Computed values

LDA on r²SCAN+rVV10 geometries gives Hf substituting for Zr at a (011)-oriented head-to-tail 90° domain wall in ferroelectric orthorhombic Hf<sub>0.5</sub>Zr<sub>0.5</sub>O<sub>2</sub> (Pca21) (a twin that exchanges b and c, by the operation (a,c,b), cations ordered in planes that alternate along a, charge 0, defect at (0.5, 0.5, 0) of the non-polar parent's cell, one defect per 75 Å² of wall, wall moving with oxygen staying in its cation tetrahedron) (remark: not checked against measurements) a barrier for the wall to step through the defect (easier direction) of 0.066 eV, a barrier for the wall to step through the defect (harder direction) of 0.109 eV, a highest overall climb for the wall to pass the defect (easier direction) of 0.119 eV, a highest overall climb for the wall to pass the defect (harder direction) of 0.122 eV and a barrier for the same area of wall without the defect of 0.088 eV.
HSE06 on r²SCAN+rVV10 geometries gives Ta in place of Hf paired with N in place of O at the 180° domain wall on (010) in polar orthorhombic (Pca21) HfO2 (same tetragonal distortion in both domains, no polar-layer offset, q = 0, complex at nonpolar parent coordinates (0, 0, 0) and (0.25, -0.25, 0.25), 3-coordinate O site, 53 Å² of DW per complex, DW motion without O leaving its cation tetrahedron) (remark: not checked against measurements) a barrier for the wall to step through the defect (easier direction) of 0.070 eV, a barrier for the wall to step through the defect (harder direction) of 0.249 eV, a highest overall climb for the wall to pass the defect (easier direction) of 0.360 eV, a highest overall climb for the wall to pass the defect (harder direction) of 0.852 eV and a barrier for the same area of wall without the defect of 0.254 eV.